{"compound": "cubic C1 Si1", "space_group": "F-43m, cubic", "system": "Sc on Si's site at the Si core of the 30° Shockley partial, Burgers vector 1/6⟨112⟩, line along ⟨110⟩, glide plane (111), core structure: glide set, with its core atoms paired along the line, one defect per 12.3 Å of line", "method": "r²SCAN", "remark": "this method missed its lab check in Si", "Eb to the dislocation (Eb > 0 attractive), EF − E_VBM = 0.49 eV [eV]": 2.29, "Eb to the dislocation (Eb > 0 attractive), EF − E_VBM = 1.72 eV [eV]": 1.15}
{"compound": "cubic Si", "space_group": "Fd-3m, cubic", "system": "Ti on Si's site at the perfect 60° dislocation, Burgers vector 1/2⟨110⟩, line along ⟨110⟩, glide plane (111), core structure: glide set, with a 5/7 ring and its core atoms paired along the line, one defect per 15.4 Å of line", "method": "r²SCAN", "remark": "this method missed its lab check; the clean dislocation would itself be charged", "binding energy to the dislocation in charge state 0 (positive = attractive) [eV]": 1.53}
{"compound": "cubic As1 Ga1", "space_group": "F-43m, cubic", "system": "Ni on Ga's site at the As core of the 30° Shockley partial, Burgers vector 1/6⟨112⟩, line along ⟨110⟩, glide plane (111), core structure: glide set, with its core atoms paired along the line, one defect per 16.0 Å of line", "method": "r²SCAN", "remark": "this method missed its lab check in Si; includes the potential of a charged line, which depends on the cell", "Eb to the dislocation (Eb > 0 attractive), EF − E_VBM = 0.1 eV [eV]": 0.50, "Eb to the dislocation (Eb > 0 attractive), EF − E_VBM = 0.65 eV [eV]": 0.61}